DFT results

| Crystal | Case | Functional | Remark | C_Q(⁹¹Zr) [MHz] |
|---|---|---|---|---|
| monoclinic ZrO2 | iridium substituting for zirconium, charge 0, spin 1/2, about C1 symmetry, nucleus: Zr with 7 O at 2.05 to 2.26 Å, 3.2 Å from the atom with the most spin | PBEsol on HSE06 geometries | not checked against measurements | -19.1 |